crystal & space group & system & experiment & theory & remark & result \\
\hline
D03 Fe$_{3}$Al & - & substitutional platinum impurity at the iron site ($\mathrm{Pt_{Fe}}$) (next to 4 Al and 4 Fe), Pt doping level: 8.33% & - & HSE06 & - & density of states within about 0.4 eV of the Fermi level 0.283 states/eV per atom; spin polarisation near the Fermi level -13.31 %; net spin moment of the cell 31.22 μB; largest spin moment on one atom 3.157 μB \\
PbCdSn2Se4 & Pm & neutral Sn vacancy (site 2 of 2), 32-atom cell, from the pure elements & - & LDA & doubtful: it includes the strain energy of another functional's geometry & formation energy 1.5 eV \\
cubic Li$_{2}$RhAl & F$\bar{4}$3m & - & - & PBEsol+DMFT & - & largest lasting moment of a d shell in the paramagnet 0.042 μB; largest instantaneous moment of a d shell 1.050 μB; mass enhancement of the quasiparticles 1.041 \\
ScPo & P63/mmc & - & a = 4.206, c = 6.92 Å (anti-NiAs type, 298 K) & r²SCAN & - & lattice constant a 4.087 Å; lattice constant c 7.770 Å; density 7.504 g/cm³; mean distance to the nearest neighbour 3.056 Å; shortest distance between two atoms 3.056 Å \\